Calculated properties

ωB97M-V/SMD//B3LYP-D4 run on second transition state in the aqueous cleavage of the Si-H bond of Si(SiH3)F2-H (a cluster model of silicon) by NH2O⁻, 3 further explicit waters, etchant at 1 mol/L, associative path; at this point: Si-O forms and H transfer finished: WBI of the Si–H bond to the leaving group = 0.77, intrinsic atomic orbital (IAO) charge on the Si center = 1.34 e, leaving-hydrogen IAO charge = -0.29 e, Wiberg bond index of the forming Si–O bond = 0.36
ωB97M-V/SMD//B3LYP-D4 run on third intermediate in the aqueous oxidation of the Si-H bond of SiH(NH2)2-H (a cluster model of hydrogen-rich nitride or polysilazane) by H2O2, 3 further explicit waters, etchant at 1 mol/L, multistep oxidation; at this point: adduct finished: WBI of the Si–H bond to the leaving group = 0.78, intrinsic atomic orbital (IAO) charge on the Si center = 1.28 e, leaving-hydrogen IAO charge = -0.26 e